Calculated properties

| formula | case | method | remark | core-level O 1s binding-energy shift (relative to O bonded to C and Sn in gaseous Sn(OMe)4) [eV] |
|---|---|---|---|---|
| hydroxyl-covered wurtzite-type ZnO(0001) bearing 5.6 bridge-bonded OH groups per square nanometer | O atom (in C2H7O3Sn; bonded to C and Sn, and to Zn of the surface) of the adsorbed product of the step O-Sn(OMe)3* + H2O → O-Sn(OH)(OMe)2* + MeOH (earlier: Sn(OMe)4 monomer binds at O-H and loses OMe as MeOH), surface coverage 0.92 nm⁻² | PBEsol ΔSCF on r2SCAN+rVV10 geometries | not checked against measurements; the slab has an unscreened polarization field; the product may have lower forms | -2.52 |